Simulation summary

crystal; symmetry; case; method; electron work function [eV]
Ta2WSi2; P4/mbm; (100) surface, 13.1 Å film; r2SCAN+SOC; 4.5